## C12H15ClN2OS (space group P-1)
r2SCAN with spin–orbit coupling results
hole-band spin splitting: 0.00 meV
valence-band linear Rashba/Dresselhaus spin-splitting coefficient: 0.00 eV Å
energy separation of the spin-split conduction bands: 0.00 meV
k-linear conduction-band spin-splitting coefficient: 0.00 eV Å

## Sc3Co (space group Immm)
r²SCAN results
ε2^inter(0.5 eV): 32
ε2^inter(0.75 eV): 24
ε2^inter(1 eV): 19
ε2^inter(1.25 eV): 18
ε2^inter(1.5 eV): 18
ε2^inter(2 eV): 17

## Fe2ZrI8 (space group C2/m)
r2SCAN+U+rVV10 results
E_above_hull: 51 meV atom⁻¹
calculated density: 4.71 g cm⁻³
formation energy E_f calculated with spin–orbit coupling (SOC): -0.650 eV atom⁻¹

## gallium trichloride (space group C2/m)
r2SCAN+rVV10 shifted to the HSE06 gap results
real part of the refractive index for E ∥ b at 589 nm: 1.68
n (λ = 589 nm, E at 3° to a): 1.74
refractive index (589 nm, nearly ⊥ ab plane): 1.76

## Gd2Ru2O7 (space group Fd-3m)
r2SCAN shifted to the HSE06 gap results
RI (long-wavelength limit): 2.62
high-frequency dielectric constant: 6.84
refractive index at a wavelength of 589 nm: 3.03
lowest photon energy with direct absorption coefficient α_dir ≥ 1 μm⁻¹: 1.84 eV
calculated offset of the absorption onset above the band gap: 0.28 eV
lowest photon energy with direct absorption coefficient α_dir ≥ 10 μm⁻¹: 2.03 eV

## AgGa3 (space group Pmm2)
r²SCAN results
electron occupation of the 4d subshell per silver atom: 9.8
mean energy of the filled silver 4d states measured from the Fermi level: -5.35 eV
electron occupation of the 4s subshell per gallium atom: 1.2
mean energy of the filled gallium 4s states measured from the Fermi level: -5.83 eV
electron occupation of the 4p subshell per gallium atom: 2.0
mean energy of the filled gallium 4p states measured from the Fermi level: -4.10 eV

## KPbHF6 (space group P1)
r2SCAN shifted to the HSE06 gap results
lowest photon energy with direct absorption coefficient α_dir ≥ 1 μm⁻¹: 5.38 eV
calculated offset of the absorption onset above the band gap: 0.16 eV
lowest photon energy with direct absorption coefficient α_dir ≥ 10 μm⁻¹: 5.72 eV
α_direct at λ = 589 nm: 0.00 per μm
ideal solar cell efficiency for a 0.5 μm thick absorber with direct absorption only: 0.0 %

## K5UO5 (space group C2/m)
HSE06 results
calculated band gap: 2.35 eV

## Ni2GaGe (space group P21)
r²SCAN results
size of the Ge NMR quadrupolar coupling CQ: 34.2 MHz
highest NQR transition frequency for Ge: 5.69 MHz

## Y2ScAg3 (space group P4/mmm)
r²SCAN results
CIELAB lightness L*: 69
CIELAB a* (+ red, − green): 7
CIE b*: 5
chroma (C*ab): 9

## MgSb2H2F14 (space group Pnma)
r²SCAN results
size of the H NMR quadrupolar coupling CQ: 0.228 MHz
highest NQR transition frequency for H: 0.172 MHz

## CsPbScF6 (space group P312)
r²SCAN results
electron occupation of the 5p subshell per cesium atom: 6.0
band center ε_5p − E_VBM of occupied Cs states: -5.30 eV
electron occupation of the 6s subshell per lead atom: 1.9
band center ε_6s − E_VBM of occupied Pb states: -4.20 eV
electron occupation of the 6p subshell per lead atom: 0.6
band center ε_6p − E_VBM of occupied Pb states: -3.09 eV